Computed values

Crystal, Functional, Remark, log10(kf/s⁻¹) at 200 °C, log10(kf/s⁻¹) at 300 °C, log10(kf/s⁻¹) at 400 °C
HfHCl* → HfCl* + H* on Hf/N-terminated HfN(100), harmonic transition-state theory on optB88-vdW//rev-vdW-DF2, the same calculation in rev-vdW-DF2 missed its lab check on barriers, -1.0, 1.6, 3.3